Simulation summary

Q: What does r²SCAN+U give for NaCr2OF5 (space group Pmc21)?
A: The magnetic moment is 0.00 μB per atom.

Q: What does DFT (r2SCAN) give for MnIrSi (space group P-62m)?
A: The density is 10.85 g/cm³, the cohesive energy is 5.69 eV/atom and the states at Fermi level is 0.254 per eV per atom.

Q: What does r²SCAN+rVV10 give for Bi2S5 (bismuth sulfide) (space group P21)?
A: The density is 5.32 g/cm³, the energy above competing phases is 27 meV/atom and the cohesive energy is 3.22 eV/atom.

Task: estimate the DFT (r2SCAN) result for CrAl2 intermetallic (space group I4/mmm).
Answer: density 4.16 g/cm³, cohesive energy 3.69 eV/atom and states at Fermi level 0.204 per eV per atom